Simulation summary

AlAgRuMo₅ (space group Pmm2) / BEEF-vdW / density of states within about 0.2 eV of the Fermi energy 0.662 states/eV per atom
WVNbZr (space group F4̄3m) / mBEEF / density of states within about 0.2 eV of the Fermi energy 1.435 states/eV per atom / average Fermi velocity 4.303 10⁵ m/s
Pt₂Ru (space group Immm) / DFT (r2SCAN) / density of states within about 0.2 eV of the Fermi energy 1.499 states/eV per atom / average Fermi velocity 3.568 10⁵ m/s
IrMo₂Ti (space group F4̄3m) / MS1 / density of states within about 0.2 eV of the Fermi energy 0.737 states/eV per atom / average Fermi velocity 3.539 10⁵ m/s